Within PBE+D3(BJ), ordered Mg0.5Hg0.5I2 (space group P-4m2) (-0.75% biaxial strain in the (001) plane) is found to have a lattice parameter along the a axis of 4.322 Å, a c of 12.73 Å, a theoretical density of 5.115 g/cm³, a ⟨dNN⟩ of 2.786 Å, a shortest I–X distance (X in the first shell) of 2.742 Å and a d_max from I to its first coordination shell of 2.830 Å.
Ce1 Cs1 O2 (space group P4/mmm) (+1% uniaxial strain along [001]) was studied in DFT-LDA, where its cell volume per atom equals 21.4 A^3/atom.
Within GGA-PBEsol, Ta3C2Si (space group P63/mmc) is found to have a N(E) within ~0.4 eV of EF of 0.439 states/eV per atom, an isotropic shear modulus μ (Hill approximation) of 116.8 GPa, a VRH Young's modulus of 305.3 GPa, an elastic stiffness constant C11 of 378.4 GPa, an elastic stiffness constant C12 of 206.1 GPa and an elastic stiffness constant C13 of 212.5 GPa.
Within GGA-PBEsol, ordered K1.5Na0.5SeO3 (space group P-3) is found to have an orientationally averaged effective hole mass (harmonic average) of 2.019 m0.
As measured, SiC (P63mc) has a formation enthalpy of -65.2 kJ/mol (6H, 298 K). moissanite-6H (SiC) was studied in PBE+D3(BJ), where its formation energy equals -0.32 eV per atom.
N8 Si3 Ti3 (space group R-3m) was studied in PET-OMat-S+D3(BJ) (machine-learned potential), where its formation energy equals -1.16 eV per atom.
Within GGA-PBEsol, Be1 Mg1 S4 Zn2 (space group R3m) is found to have a minimum optical phonon frequency ω_min at the Γ point (imaginary modes negative) of 52.00 1/cm.
ordered Cd0.1Zn0.9 (space group Amm2) (at 7.5 GPa) was studied in GGA-PBEsol, where its N(E) within ~0.2 eV of EF equals 0.202 states/eV per atom.
Within GGA-PBE, Ag5 Cu1 Sn2 (space group Pmm2) is found to have a cell volume per atom of 18.7 A^3/atom.
Mg2Co3Ni3C2 (space group P-4m2) was studied in PET-OMat-S (machine-learned potential), where its isotropic shear modulus μ (Hill approximation) equals 80.28 GPa, its VRH Young's modulus equals 210.0 GPa, its ΔE relative to the Pmmm configuration equals 9.536 meV atom⁻¹, its Hill-averaged Poisson ratio equals 0.308, its vL (polycrystal) equals 6.672 km/s and its isotropic aggregate VS equals 3.514 km/s.
Within GGA-PBEsol, In1 N3 Sc2 (space group C2/m) (-1.5% uniaxial strain along [001]) is found to have an energy relative to the unstrained structure of 2.807 meV atom⁻¹ and a uniaxial tensile stress (negative in compression) of -4.976 GPa.
Within MACE-MPA-0 (machine-learned potential), Li4BaMgSi2 (space group Pmm2) (remark: doubtful: it relaxed to a cell whose proportions differ from the given one's by over 8%) is found to have a cell volume per atom of 20.7 A^3/atom.
ordered Cs0.5Rb0.5Cl0.75Br0.25 (space group P4mm) (+0.8% biaxial strain in the (100) plane) was studied in GGA-PBE, where its c equals 8.395 Å, its theoretical density equals 3.567 g/cm³, its ⟨dNN⟩ equals 3.560 Å, its shortest Cl–X distance (X in the first shell) equals 3.518 Å, its d_max from Cl to its first coordination shell equals 4.365 Å and its εzz (z normal to the (100) plane) equals -0.678 %.
Experiment gives unstrained GaAs (F-43m) a band gap of 1.43 eV (bulk). Within WC, wurtzite GaAs (+0.75% uniaxial strain along [0001]) is found to have a theoretical band gap of 0.20 eV.
Within GGA-PBEsol, ordered In0.6Al0.4P0.6As0.4 (space group Cm) is found to have an electron effective mass m* of 0.08 m0.
Within GW (G₀W₀@PBEsol), zinc-blende Si0.5Ge0.5 (space group F-43m) (+3.6% biaxial strain in the (110) plane, other dimensions held) is found to have a theoretical minimum direct band gap of 1.502 eV.